Al on Ga's site next to a vacancy of Ga in wurtzite GaN in P63mc (charge -2, spin 1/2, about C1 symmetry, nucleus: Ga with 4 N at 1.92 to 1.97 Å, 1.92 Å from the atom with the most spin) was studied in DD-PBE0 on HSE06 geometries, where its nuclear quadrupole coupling constant (NQCC) of gallium-69 equals 14.1 MHz and its atomic spin population (Voronoi partitioning) equals -0.004 electrons. Within PBEsol on HSE06 geometries, W on In's site next to a vacancy of Ga in InGaZnO4 in P2/m (Ga and Zn ordered in rows, charge +2, spin 1, on the In site with 6 O at a mean 2.19 Å, about C1 symmetry, nucleus: Ga with 5 O at 1.86 to 2.17 Å, 4.01 Å from the atom with the most spin) is found to have a nuclear quadrupole coupling constant (NQCC) of gallium-69 of -11.6 MHz and an atomic spin population (Voronoi partitioning) of -0.007 electrons. Zn substituting for Ga (Zn_Ga) in β-gallium oxide (charge 0, spin 1/2, on the Ga site with 4 O at a mean 1.84 Å, about Cs symmetry, nucleus: Ga with 6 O at 1.94 to 2.09 Å, 3.71 Å from the atom with the most spin) was studied in hybrid DFT (HSE06), where its nuclear quadrupole coupling constant (NQCC) of gallium-69 equals 13.6 MHz, its EFG asymmetry parameter η equals 0.77 and its atomic spin population (Voronoi partitioning) equals 0.000 electrons.